Formula & Space group & Method & Result \\
\hline
PdPtBi & C2/m & r2SCAN & colour CIELAB (L*) 81; colour CIELAB (a*) 2; colour CIELAB (b*) 5; colour CIELAB (C*) 5 \\
AuNb(PO₄)₂ & C2/m & r2SCAN & electron mass (along b) 0.80 m_e; electron mass (at 2° from a) 1.2 m_e; electron mass (at 2° from the normal to the ab plane) 29 m_e \\